Calculated properties

Compound & Theory & Remark & log10 of the compensating charge concentration in cm⁻³ \\
\hline
silicon containing 10^19.23 boron atoms per cm³ and grown at 900 °C & VASP (PBEsol with hybrid band edges) & an upper limit & 12 \\